Computed values

When TiRuP (10-10) [P-62m, no. 189] (21.5 Å film) is calculated with HSE06, the electronic density of states near the Fermi level (within about 0.2 eV) is 0.448 states/eV per atom.
When YNbSn (100) [P4/nmm, no. 129] (4.2 Å film) is calculated with rev-vdW-DF2 (remark: doubtful), the electronic density of states near the Fermi level (within about 0.2 eV) is 1.433 states/eV per atom.
When V4ZnAlC2 (11-20) [P-6m2, no. 187] (5.8 Å film) is calculated with r2SCAN, the electronic density of states near the Fermi level (within about 0.2 eV) is 0.742 states/eV per atom.
When TaPt (110) [P4/nmm, no. 129] (9.4 Å film) is calculated with r2SCAN, the electronic density of states near the Fermi level (within about 0.2 eV) is 0.743 states/eV per atom.
We ran HSE06 on the (100) surface of Lu2Cu2In [P4/mbm] (7.2 Å film) (remark: doubtful) and found that its electronic density of states near the Fermi level (within about 0.2 eV) is 0.638 states/eV per atom.
When ThCd2 (11-20) [P6/mmm, no. 191] (10.0 Å film) is calculated with r2SCAN (remark: doubtful), the electronic density of states near the Fermi level (within about 0.2 eV) is 0.832 states/eV per atom.
When Mg7In2Ga2 (100) [C2/m, no. 12] (10.3 Å film) is calculated with rMS-RPBEl (remark: doubtful), the electronic density of states near the Fermi level (within about 0.2 eV) is 0.425 states/eV per atom.
When a (11-20) thin film of PdAuCuSn2 (about 9 Å thick (on the ordered crystal's own axes)) is calculated with BEEF-vdW, the electronic density of states near the Fermi level (within about 0.2 eV) is 0.390 states/eV per atom.
We ran v2-sregTM on PtPd5GeSi2 [Amm2, no. 38] and found that its electronic density of states near the Fermi level (within about 0.2 eV) is 0.209 states/eV per atom.
When NiV2S4 (010) [C2/m, no. 12] (6.3 Å film) is calculated with HSE06, the electronic density of states near the Fermi level (within about 0.2 eV) is 0.317 states/eV per atom.
When LiYbCu2P2 (10-10) [P-3m1, no. 164] (3.4 Å film) is calculated with HSE06 (remark: doubtful), the electronic density of states near the Fermi level (within about 0.2 eV) is 0.435 states/eV per atom.
When a (100) thin film of BaInP (about 8 Å thick (on the ordered crystal's own axes), with Sr for the outermost Ba) is calculated with HSE06 (remark: doubtful), the electronic density of states near the Fermi level (within about 0.2 eV) is 0.227 states/eV per atom.
When Zr3Ag5 (110) [P4/mmm, no. 123] (9.4 Å film) is calculated with HISS, the electronic density of states near the Fermi level (within about 0.2 eV) is 0.425 states/eV per atom.
When the (001) surface of RuH [Fm-3m] (11.9 Å film) is calculated with HSE06, the electronic density of states near the Fermi level (within about 0.2 eV) is 0.460 states/eV per atom.
We ran PBEsol on Sc2SbTe (11-20) [R-3m, no. 166] (8.2 Å film) and found that its electronic density of states near the Fermi level (within about 0.2 eV) is 0.721 states/eV per atom.
When the (100) surface of VPd [Pnma] (4.6 Å film) is calculated with r2SCAN, the electronic density of states near the Fermi level (within about 0.2 eV) is 0.816 states/eV per atom.
We ran HSE06 on In3PAs2 (10-10) [P-3m1, no. 164] (13.7 Å film) and found that its electronic density of states near the Fermi level (within about 0.2 eV) is 0.376 states/eV per atom.
When Hf2CuSi4 (001) [Cmcm, no. 63] (7.3 Å film) is calculated with PBEsol, the electronic density of states near the Fermi level (within about 0.2 eV) is 0.452 states/eV per atom.
We ran r2SCAN on the (110) surface of CaYPt2 [Amm2] (10.0 Å film) and found that its electronic density of states near the Fermi level (within about 0.2 eV) is 0.460 states/eV per atom.
We ran HSE06 on a (110) thin film of Ti2ZnGe3 (about 8 Å thick (on the ordered crystal's own axes)) and found that its electronic density of states near the Fermi level (within about 0.2 eV) is 0.369 states/eV per atom.
When TaMoSi (100) [Pnma, no. 62] (10.2 Å film) is calculated with vdW-DF2, the electronic density of states near the Fermi level (within about 0.2 eV) is 0.843 states/eV per atom.
When the (100) surface of KCuFCl2 [I4/mcm] (10.5 Å film) is calculated with r2SCAN, the electronic density of states near the Fermi level (within about 0.2 eV) is 0.224 states/eV per atom.
When L12 VRh3 is calculated with HSE12s, the electronic density of states near the Fermi level (within about 0.2 eV) is 0.410 states/eV per atom and the avg. Fermi velocity v_F is 6.267 10⁵ m/s.
When TaO [Pm-3m] is calculated with PBEsol, the electronic density of states near the Fermi level (within about 0.2 eV) is 0.303 states/eV per atom.